First-principles data

At the HSE06 on r²SCAN geometries level, MgZnO2 (Pmc21) with Nb on 6.25% of the Zn sites (1.3×10²¹ cm⁻³) (ordered alloy, periodic array of neutral dopants, at the undoped r2SCAN lattice, no spin-orbit coupling) (remark: not checked against measurements) shows an rms electron–impurity matrix element times supercell volume at momentum transfer 0.74 Å⁻¹, 1.26 eV from the band edge of 50 eV Å³.
According to TASK on r²SCAN geometries, Hf-doped GaN (P63mc, 2.78% of Ga sites substituted, 1.2×10²¹ cm⁻³) (neutral dopants arranged periodically, fixed undoped r2SCAN cell, without spin-orbit interaction) (remark: not checked against measurements) has an rms electron–impurity matrix element times supercell volume at momentum transfer 0.61 Å⁻¹, 1.21 eV from the band edge of 17 eV Å³.
According to TASK on r²SCAN geometries, ZnTe (F-43m) at a substitutional Al doping level of 2.8×10²⁰ cm⁻³ (Zn-site dopant fraction x = 1.56%) (regular array of uncharged dopant atoms, r2SCAN+rVV10-optimized cell of the undoped host, spin-orbit effects omitted) (remark: not checked against measurements) has an rms electron–impurity matrix element times supercell volume at momentum transfer 0.90 Å⁻¹, 0.42 eV from the band edge of 96 eV Å³.
At the TASK on r²SCAN geometries level, InP (F-43m) at a substitutional Al doping level of 3.1×10²⁰ cm⁻³ (In-site dopant fraction x = 1.56%) (regular array of uncharged dopant atoms, r2SCAN+rVV10-optimized cell of the undoped host, spin-orbit effects omitted) (remark: not checked against measurements) shows an rms electron–impurity matrix element times supercell volume at momentum transfer 0.93 Å⁻¹, 0.88 eV from the band edge of 26 eV Å³.
At the r2SCAN level, SiC (polytype 3C, space group F-43m, dopant Se, C-site dopant occupancy 6.25%, concentration 3.0×10²¹ cm⁻³) (neutral dopants arranged periodically, fixed undoped r2SCAN cell, without spin-orbit interaction) (remark: not checked against measurements) shows an rms electron–impurity matrix element times supercell volume at momentum transfer 1.44 Å⁻¹, 0.00 eV from the band edge of 150 eV Å³.
At the HSE06 on r²SCAN geometries level, GaAlAs2 (P-4m2) with Te on 6.25% of the As sites (1.4×10²¹ cm⁻³) (ordered alloy, periodic array of neutral dopants, at the undoped r2SCAN lattice, no spin-orbit coupling) (remark: not checked against measurements) shows an rms electron–impurity matrix element times supercell volume at momentum transfer 1.11 Å⁻¹, 0.00 eV from the band edge of 13 eV Å³.
At the TASK on r²SCAN geometries level, wurtzite CdSe (P63mc) with Br on 2.78% of the Se sites (4.9×10²⁰ cm⁻³) (periodic array of neutral dopants, at the undoped r2SCAN+rVV10 lattice, no spin-orbit coupling) (remark: not checked against measurements) shows an rms electron–impurity matrix element times supercell volume at momentum transfer 0.45 Å⁻¹, 0.98 eV from the band edge of 49 eV Å³.
At the LAK on r²SCAN geometries level, GaAs (F-43m) with Tl on 6.25% of the Ga sites (1.4×10²¹ cm⁻³) (periodic array of neutral dopants, at the undoped r2SCAN lattice, no spin-orbit coupling) (remark: not checked against measurements) shows an rms electron–impurity matrix element times supercell volume at momentum transfer 1.11 Å⁻¹, 0.41 eV from the band edge of 28 eV Å³.